DFT results

lanthanum iron silicide (LaFe2Si2) [#139]; SevenNet-l3i5 (machine-learned potential) (remark: without LO-TO splitting); top optical phonon 388 cm⁻¹
CoSn [P63/mmc]; HSE06 hybrid DFT (remark: without LO-TO splitting); top optical phonon 241 cm⁻¹